{"formula": "N-for-O substitution in a metal-insulator-metal structure (W(001) electrodes, orthorhombic Hf0.5Zr0.5O2)", "case": "1.9 Å from the electrode's outer plane at interface 1, at a site bonded to 2 Hf + 1 W, 7.5×10¹³ per cm²", "xc": "LAK", "remark": "one site in one model", "Bader electron transfer from the defect to the electrode": -0.23, "net atomic charge of N from Bader analysis [e]": -1.67}
{"formula": "gaseous SiF(OEt)", "case": "name: ethoxofluorosilicon", "xc": "B2GP-PLYP-D3(BJ)//ωB97X-D3(BJ)", "remark": "not checked against measurements; the ion is at best metastable", "adiabatic electron affinity EA_ad [eV]": -0.06, "E(neutral) − E(anion) at the anion's equilibrium geometry [eV]": 0.31}
{"formula": "cubic SiC (3C, F-43m) with 3.12% of the silicon atoms replaced by antimony (1.5×10²¹ cm⁻³)", "case": "periodic array of neutral dopants, at the undoped r2SCAN lattice, no spin-orbit coupling", "xc": "TASK on r²SCAN geometries", "remark": "not checked against measurements", "number of free electrons donated by each dopant atom": 1}
{"formula": "gas-phase dissociative electron attachment e⁻ + GaH3(SMe2) → GaH2(SMe2)⁻ (as loosely held pieces) + H", "xc": "r²SCAN-D4//ωB97X-D3(BJ)", "remark": "not checked against measurements", "0 K thermochemical limit for the reaction [eV]": 2.72}
{"formula": "gas-phase dissociation nPrOH⁺ → CH3CH2CHOH + H⁺", "case": "parent molecule: 1-propanol", "xc": "ωB97M-V//ωB97X-D3(BJ)", "remark": "not checked against measurements", "ΔE_diss(0 K) [eV]": 7.70}
{"formula": "dissociation of adsorbed Ti(C2H5)Cl3 into adsorbed Ti(C2H4)Cl3 and an adsorbed H atom on Al-terminated γ-TiAl(110)", "xc": "harmonic transition-state theory on rev-vdW-DF2", "remark": "this method missed its lab check on barriers; further bonds break past the saddle", "decadic logarithm of the forward rate coefficient in s⁻¹ at 200 °C": 4.6, "decadic logarithm of the forward rate coefficient in s⁻¹ at 300 °C": 6.1, "decadic logarithm of the forward rate coefficient in s⁻¹ at 400 °C": 7.2, "lg(k_rev/s⁻¹) at 300 °C, site-normalised, unit coverages": 6.2}
{"formula": "alpha-quartz SiO2", "sg": "P3221", "case": "C on Si's site next to Mg on Si's site, charge -2, C1 symmetry, local vibrational mode: the highest of 4, mainly a stretch of O-C", "xc": "DFT-r2SCAN", "remark": "its lab check passed, but had no case like this", "¹²C→¹³C isotope shift of the harmonic frequency for the defect's C atom [cm-1]": -29.3, "harmonic isotopic shift on replacing ¹⁶O with ¹⁸O at a site 1.27 Å from the defect's C [cm-1]": -28.7}
{"formula": "electron-impact fragmentation of MnCl(CO) gas into the cation Mn(CO)⁺ and the atomic anion Cl⁻", "xc": "ωB97M-V//ωB97X-D3(BJ)", "remark": "not checked against measurements", "0 K thermochemical limit for the reaction [eV]": 7.46}